formula & space group & case & method & remark & defect formation energy [eV] \\
\hline
Na$_2$TiF$_6$ & P$\bar{3}$1m & neutral vacancy on the Na sublattice, 27-atom cell, from the pure elements & rMS-RPBEl & doubtful: it includes the strain energy of another functional's geometry & 6.28 \\
TaWSSe$_3$ & P3m1 & neutral vacancy on the W sublattice (next to 6 Se), 36-atom cell, from the pure elements & r2SCAN+rVV10 & - & 5.16 \\
Ti$_2$Mo$_4$Si$_5$ & C2/c & neutral vacancy on the Mo sublattice (8-fold site), 44-atom cell, from the pure elements & SG4 & doubtful: it includes the strain energy of another functional's geometry & 1.17 \\
NiAg$_8$ & I4/mmm & neutral interstitial H atom, 27-atom cell, from the pure elements & DFT (LDA) & doubtful: it includes the strain energy of another functional's geometry & -0.34 \\